Calculated properties

Within PBEsol on r2SCAN geometries, lithium hopping between interstitial positions in Hf (No. 194) (remark: the same calculation in r2SCAN missed its lab check) is found to have an E_saddle,max − E_sub of 2.30 eV. Within optB86b-vdW on r2SCAN geometries, iridium hopping between interstitial positions in Ta (No. 229) (remark: the same calculation in r2SCAN missed its lab check) is found to have an E_saddle,max − E_sub of 4.76 eV. Within r2SCAN, silver hopping between interstitial positions in W (No. 223) (remark: this method missed its lab check) is found to have an E_saddle,max − E_sub of 7.86 eV.